First-principles data

| compound | space group | functional | E_form [eV/atom] |
|---|---|---|---|
| NbRuCu2 | P4/mmm | SCAN | 0.0 |
| La3NiAl5 | P-62m | LDA | -0.4 |